DFT results

DFT-LDA run on monoclinic C4 Hf2 Ta1 V3 (C2, #5) (remark: doubtful: it includes the strain energy of another functional's geometry) finished: energy relative to the composition-weighted average of HfV2C2 and HfTa2C2 in their Immm forms = 22.00 meV atom⁻¹